Calculated properties

With r2SCAN+rVV10, we obtain for a neutral Na vacancy (VNa) in monoclinic Na$_{2}$GeO$_{3}$ (space group No. 8) (36-atom host supercell) a cell spin magnetic moment of 1 μ_B and a max. atomic spin moment m$_{s}$ of 0.231 μ_B.
With HSE06 hybrid DFT, we obtain for monoclinic Pb$_{6}$Se$_{5}$Te(010) (space group No. 12) (13.1 Å thin film) a calculated direct gap E$_{g}$,dir of 1.512 eV.
Calculations on a neutral Pd vacancy (VPd) (site 3 of 5) in tetragonal NbPd$_{14}$Zn intermetallic (space group No. 123) (32-site supercell, all Δμ = 0 relative to the elemental phases) with optB88-vdW (remark: doubtful: it includes the strain energy of another functional's geometry) yield a ΔE$_{f}$ of 1.42 eV.
With rVV10, we obtain for Cl substituting for S (site 4 of 8) in Ta2NbWS8 (space group P3m1) (1 in 32) an electronic density of states near the Fermi level (within about 0.4 eV) of 0.476 states/eV per atom.
Calculations on neutral Mg on the Hf site (MgHf) in tetragonal MgHf$_{2}$Pd$_{9}$ intermetallic (space group No. 123) (24-atom host supercell) with r2SCAN meta-GGA yield an electronic density of states near the Fermi level (within about 0.4 eV) of 0.647 states/eV per atom.
Calculations on the (11-20) surface of Zr2TiVN4 (space group R3m) (7.7 Å film) with r2SCAN+D3(BJ)-ATM yield an electronic density of states near the Fermi level (within about 0.2 eV) of 0.507 states/eV per atom.
With r2SCAN meta-GGA, we obtain for the (110) surface of Nb2Co3Cu (space group Ama2) (8.5 Å film) a total magnetic moment per atom of 0.89 μB/atom.
With LAK, we obtain for monoclinic MgCu$_{2}$SiS$_{2}$TeSe (space group No. 8) (remark: doubtful: it includes the strain energy of another functional's geometry) a ΔH$_{f}$ of -0.65 eV per atom.
With BLYP, we obtain for tetragonal potassium vanadium oxide K$_{3}$VO$_{4}$(100) (space group No. 121) (11.1 Å thin film) (remark: doubtful: it includes the strain energy of another functional's geometry) a surface energy σ of 0.33 J/m^2.
With DFT-LDA, we obtain for a thin (010)-oriented layer of lithium iron lead oxide LiFePb$_{2}$O$_{6}$ (~8 Å thick, indexed on the ordered crystal's axes, outermost Pb replaced by Zr) a total magnetic moment per atom of 0.25 μB/atom.
Calculations on trigonal SrCoO$_{6}$At(11$\bar{2}$0) (space group No. 149) (5.2 Å thin film) with r2SCAN meta-GGA yield a calculated band-gap energy of 0.60 eV.
Calculations on As substituting for Te (site 3 of 3) in In4Ga4Se5Te3 (space group Pm) (1 in 6) with AK13 yield a calculated maximum gap around the Fermi energy of 1.229 eV and a calculated energy gap between occupied and unoccupied states of 0.000 eV.
With OFR2, we obtain for a neutral S vacancy (site 2 of 3) in ZrSnS3Te (space group P3m1) (24-atom cell, from the pure elements) (remark: doubtful: it includes the strain energy of another functional's geometry) a ΔE$_{f}$ of 1.79 eV.
Calculations on InS (space group R-3m) with r2SCAN+D3(BJ)-ATM+SOC yield a calculated band-gap energy of 1.19 eV. Measurements on InS (orthorhombic, Pnnm) find a band gap of 1.9 eV.
With HSE06 hybrid DFT, we obtain for Co substituting for Mn in MnF2 (space group Pbcn) (1 in 8) a calculated maximum gap around the Fermi energy of 4.730 eV, a calculated energy gap between occupied and unoccupied states of 4.730 eV, a cell spin magnetic moment of 2 μ_B and a max. atomic spin moment m$_{s}$ of 4.449 μ_B. When undoped MnF2 (rutile, P42/mnm) is measured, the band gap is 9.0 eV.
Calculations on the (100) surface of Bi2O2Se (space group C2/c) (4.1 Å film) with DFT (PBEsol) yield a VBM depth below vacuum of 4.56 eV. In experiments on Bi2O2Se (I4/mmm), the ionisation energy is 5.1 eV (n-type, valence band level).
Calculations on In2Al2BAs4P (space group Cm) with HSE06 hybrid DFT yield a ΔH$_{f}$ of -0.27 eV per atom.
With DFT (PBEsol), we obtain for tetragonal hafnium telluride HfTe$_{4}$ (space group No. 124) a V/N of 30.0 Å³ per atom.
Calculations on a neutral Ni vacancy (VNi) (next to 4 N) in tetragonal RbNiC$_{2}$N$_{2}$Br (space group No. 139) (28-site supercell, all Δμ = 0 relative to the elemental phases) with r2SCAN meta-GGA (remark: doubtful) yield a ΔE$_{f}$ of 4.23 eV.
Calculations on an isolated sheet of Th$_{2}$S$_{2}$SeH$_{2}$ with r2SCAN+D4 yield a VBM depth below vacuum of 7.50 eV.
Calculations on a thin (001)-oriented layer of calcium lanthanum selenide Ca$_{4}$LaSe$_{5}$ (approximately 15 Å thick, {100} in cubic notation) with DFT (PBEsol) yield an electronic density of states near the Fermi level (within about 0.2 eV) of 0.163 states/eV per atom.
With HSE06 hybrid DFT, we obtain for S-site P (PS) in monoclinic Y$_{6}$ZnTe$_{3}$S$_{2}$ (space group No. 12) (1/6 substitution) a substitution energy of 0.49 eV.
With r2SCAN meta-GGA, we obtain for triclinic V$_{2}$Mo$_{13}$ intermetallic (space group No. 2) an electronic density of states near the Fermi level (within about 0.4 eV) of 0.530 states/eV per atom.
Calculations on an isolated sheet of monoclinic ordered Zr$_{0.5}$Ti$_{0.5}$S$_{2}$ (space group No. 10) (1-layer slab) with DFT-LDA yield a CBM depth below vacuum of 5.95 eV.
With vdW-DF2, we obtain for Ru-site Mg (MgRu) in trigonal strontium ruthenium oxide SrRu$_{2}$O$_{6}$ (space group No. 162) (25% Mg substitution) a calculated energy gap between occupied and unoccupied states of 0.000 eV.
Calculations on tetragonal Sc$_{2}$Zn intermetallic (space group No. 139) with DFT (PBEsol) yield a V/N of 20.1 Å³ per atom.
With PET-MAD-S 1.6 (machine-learned potential), we obtain for tetragonal Y$_{10}$CdAg intermetallic (space group No. 139) a polycrystalline shear modulus in the Voigt-Reuss-Hill approximation of 21.26 GPa, an aggregate Young's modulus Y (VRH) of 54.43 GPa, a maximum phonon frequency at Γ (simulation cell) of 148.2 cm-1, a mixing enthalpy with respect to P4/mmm Y$_{5}$Ag and P4/mmm Y$_{5}$Cd of -0.780 meV/atom, an isotropic Poisson ratio (VRH) of 0.280 and an aggregate compressional wave velocity V$_{P}$ of 3.722 km/s.
Calculations on an isolated sheet of monoclinic WO$_{2}$F$_{2}$ (space group No. 9) (2-layer stack) with r2SCAN+rVV10 yield a mean nearest-neighbour distance of 1.808 Å, a vertical distance between the top and bottom atoms of 7.862 Å and an average interlayer spacing of 4.201 Å.
With r2SCAN meta-GGA, we obtain for rhombohedral platinum aluminum silicide Pt$_{6}$Al$_{8}$Si (space group No. 148) a calculated band-gap energy of 0.00 eV.
With WC, we obtain for Ta-site Nb (NbTa) (site 1 of 3) in trigonal tantalum molybdenum carbide TaMoC$_{2}$ (space group No. 143) (1/9 substitution) an electronic density of states near the Fermi level (within about 0.4 eV) of 0.321 states/eV per atom.
With PBEsol+SOC, we obtain for vanadium-site Zr ($\mathrm{Zr_{V}}$) in zircon GdVO$_{4}$ (25% Zr substitution) (remark: doubtful) a cell spin magnetic moment of 26.82 μ_B, a max. atomic spin moment m$_{s}$ of 6.743 μ_B and a maximum absolute local orbital moment of 0.020 μ_B.
With HSE06 hybrid DFT, we obtain for S-site Nb (NbS) in tavorite-type LiFeSO$_{4}$F (1/4 substitution) (remark: doubtful) a calculated maximum gap around the Fermi energy of 1.784 eV.